rhombohedral sodium azide (NaN3) [R-3m], (0001) in-plane biaxial strain of -1.6% | r2SCAN | energy relative to the unstrained cell 1.632 meV/atom | mean in-plane stress, positive in tension -0.781 GPa
Ruddlesden-Popper barium orthostannate [I4/mmm], uniaxial strain ε = +1.6% along [001] | PBEsol | energy relative to the unstrained cell 1.891 meV/atom | uniaxial stress, positive in tension 2.414 GPa
beta-cristobalite silicon dioxide [I-42d], (001) in-plane biaxial strain of -1.5% | r2SCAN | energy relative to the unstrained cell 1.292 meV/atom | mean in-plane stress, positive in tension -0.614 GPa
hexagonal ordered Si0.5Ge0.5 [P-6m2], (0001) biaxial strain, ε_∥ = +3.6%, ε_⊥ = 0 | PBEsol | energy relative to the unstrained cell 32.56 meV/atom | mean in-plane stress, positive in tension 6.297 GPa
tetragonal ordered Mg0.5Cd0.5S [P-4m2], (001) biaxial strain, ε_∥ = +3%, ε_⊥ = 0 | PBEsol | energy relative to the unstrained cell 15.09 meV/atom | mean in-plane stress, positive in tension 3.396 GPa
wurtzite GaN [P63mc], -2.25% biaxial strain in the (0001) plane | Tersoff (force field) | energy relative to the unstrained cell 15.69 meV/atom | mean in-plane stress, positive in tension -10.05 GPa
layered LiRhO2, (0001) in-plane biaxial strain of -3% | PET-OMAD-S (machine-learned potential) | energy relative to the unstrained cell 15.51 meV/atom | mean in-plane stress, positive in tension -9.032 GPa
tetragonal Ga2AlBN4 [P-42m], (001) in-plane biaxial strain of +2.25% | rev-vdW-DF2 | energy relative to the unstrained cell 9.704 meV/atom | mean in-plane stress, positive in tension 7.217 GPa